First-principles data

1. gaseous V(vinyl)4⁻, triplet, anion of: tetravinylvanadium: r²SCAN-D4//ωB97X-D3(BJ) (remark: the singlet is spin-contaminated, so the true gap is probably about twice this) singlet–triplet electronic energy gap (ES − ET) 0.55 eV
2. rocksalt-structured AlN with 12.5% of its cation sites taken by Be and 12.5% by Sn, cell and ions relaxed to zero stress, single Al36Be6Sn6N48 SQS cell: r²SCAN+rVV10 effective CN of N 5.2, average bond distance of N to its bonded neighbors 2.005 Å